L12 LaPd₃ by optB88-vdW (remark: doubtful) → density of states within about 0.2 eV of the Fermi level 0.255 states/eV per atom
CoNiAs₂(112̄0) surface (P3̄m1, trigonal), 7.2 Å thick film by PBE → density of states within about 0.2 eV of the Fermi level 0.612 states/eV per atom
WRh₃(0001) surface (P6₃/mmc, hexagonal), 6.5 Å thick film by LDA → density of states within about 0.2 eV of the Fermi level 1.361 states/eV per atom
CoNiGeSi (Pmm2, orthorhombic) by PBEsol → density of states within about 0.2 eV of the Fermi level 0.515 states/eV per atom, mean Fermi velocity 3.182 10⁵ m/s
CoFe (Pm-3m), (110) surface, 6.0 Å film by PBEsol → density of states within about 0.2 eV of the Fermi level 0.742 states/eV per atom, spin polarisation near the Fermi level -57.86 %, largest spin moment on one atom 2.812 μB
RuCoSi2 (P21) by PBEsol → density of states within about 0.2 eV of the Fermi level 0.567 states/eV per atom, spin polarisation near the Fermi level -13.13 %, largest spin moment on one atom 0.591 μB
NbMoS2Se2 (Pm) by LDA → density of states within about 0.2 eV of the Fermi level 0.446 states/eV per atom
RhPb₂(101) surface (I4/mcm, tetragonal), 4.4 Å thick film by PBE → density of states within about 0.2 eV of the Fermi level 0.817 states/eV per atom
HfZr₂N₃(001) surface (I4/mmm, tetragonal), 20.6 Å thick film by LDA → density of states within about 0.2 eV of the Fermi level 0.346 states/eV per atom
Pd (Fm-3m), (111) surface, 4.5 Å film by PBE → density of states within about 0.2 eV of the Fermi level 2.363 states/eV per atom
InGaBi2 (P-4m2), (001) surface, 4.8 Å film by PBEsol (remark: doubtful) → density of states within about 0.2 eV of the Fermi level 0.305 states/eV per atom
NiFe(100) surface (Pmmn, orthorhombic), 3.8 Å thick film by r2SCAN → density of states within about 0.2 eV of the Fermi level 0.803 states/eV per atom, spin polarisation near the Fermi level -62.42 %, largest spin moment on one atom 3.118 μB
TiVMnFe(110) surface (P4mm, tetragonal), 6.1 Å thick film by PBEsol (remark: doubtful) → density of states within about 0.2 eV of the Fermi level 1.215 states/eV per atom
LuThAl₆ (P6̄m2, hexagonal) by r2SCAN → density of states within about 0.2 eV of the Fermi level 0.211 states/eV per atom
NbSSe (R3m, rhombohedral), nanosheet, N = 2 layers by vdW-DF-cx → density of states within about 0.2 eV of the Fermi level 0.917 states/eV per atom
B20 manganese monosilicide(001) surface, 4.5 Å thick film by PBEsol → density of states within about 0.2 eV of the Fermi level 0.637 states/eV per atom, spin polarisation near the Fermi level -24.89 %, largest spin moment on one atom 2.673 μB